amorphous SiO2 with 4.1 OH/nm², reaction O-H* + Ru(EtCp)2 → O-Ru(EtCp)* + EtCpH (Ru(EtCp)2 = bis(ethylcyclopentadienyl)ruthenium) at a full inhibitor layer of hexamethyldisilazane (bound by SiMe3(NHSiMe3) + H* → SiC3H9* + SiC3H11N; 2.8 per nm²), cell footprint 1.45 nm², gas pressure set to 10 Pa
functional: transition-state theory on ωB97M-V//r²SCAN+rVV10
remark: not checked against measurements; from a constrained structure, not a true saddle; one patch of a glass that a learned potential made; the slab has a lower form; with estimated vibrations
log10 of the rate constant from the adsorbed state in s⁻¹ at 250 °C: -45.0